First-principles data

ScCo2 [Fd-3m] by GGA-PBE -> D(E) averaged from about 0.2 eV below to about 0.2 eV above E_F 1.119 states/eV per atom, spin polarization P close to the Fermi level -48.15 %, largest single-site spin moment (m_max) 1.090 μB